Computed values

We ran HSE06@PBE on a two-dimensional crystal of orthorhombic antimony selenide (No. 62) (2-layer slab) and found that its calculated Eg is 1.21 eV. In experiments on bulk Sb2Se3 (Pnma), the band gap is 1.15 eV. We ran PET-OMAD-S (machine-learned potential) on ZrWO4 (No. 141) and found that its atomic volume is 10.3 A^3/atom. When the Zr2NbPd (110) surface (No. 123) (7.1 Å thick) is calculated with HISS, the work function is 4.10 eV. When the ordered Sr0.8Ca0.2S (100) surface (No. 139) (6.3 Å thick) is calculated with HISS (remark: doubtful: it includes the strain energy of another functional's geometry), the surface formation energy is 0.98 J/m2. We ran DFT-r2SCAN on the (11-20) surface of hcp Au (P63/mmc) (5.7 Å film) and found that its work function is 5.09 eV. In experiments on Au (Fm-3m), the work function is 5.31 eV (photoelectric). We ran DFT-r2SCAN on the Nb2Pd (101) surface (No. 140) (6.0 Å thick) and found that its calculated Eg is 0.00 eV. We ran r²SCAN+D3(BJ) on TaPtTe5 (No. 63) and found that its unit-cell parameter a is 3.736 angstrom, its lattice constant b is 13.54 angstrom and its lattice constant c is 15.50 angstrom. We ran optB88-vdW on the platinum digermanide (110) surface (No. 225) (10.6 Å thick) and found that its surface formation energy is 0.82 J/m2. When tin substituting for gallium (site 2 of 2) in InGa2BP4 (No. 160) (1-in-8 replacement) is calculated with TASK (remark: doubtful), the calculated largest gap near EF is 0.743 eV. We ran HISS on HfTi2VSe8 (No. 10) and found that its calculated Eg is 0.00 eV. When Na5AuBrCl3 (No. 8) is calculated with PET-MAD-S 1.6 (machine-learned potential), the atomic volume is 23.6 A^3/atom. We ran r²SCAN+rVV10 on PbAs2Te4 (No. 8) and found that its unit-cell parameter a is 7.254 angstrom, its lattice constant b is 4.186 angstrom, its lattice constant c is 14.02 angstrom, its mass per unit volume is 6.872 g cm⁻³, its average nearest-neighbor distance is 2.907 angstrom and its mean nearest-neighbour (NN) distance of lead for a coordination number of 3 is 2.996 angstrom. When a neutral ruthenium monovacancy in ScRu2Ge2 (No. 139) (25-atom supercell, referenced to the pure elements) is calculated with DFT-PBEsol, the defect formation enthalpy ΔHf is 0.95 eV. When the LaCoZn (10-10) surface (No. 189) (6.1 Å thick) is calculated with optPBE-vdW (remark: doubtful: it includes the strain energy of another functional's geometry), the surface formation energy is 1.21 J/m2. We ran r²SCAN+D3(BJ) on the (001) surface of Ba3GeO (Pnma) (7.4 Å film) and found that its surface formation energy is 0.51 J/m2. We ran r²SCAN+D4 on CaMg5As4 (No. 164) and found that its hole effective mass (harmonic mean over directions) is 0.271 m0.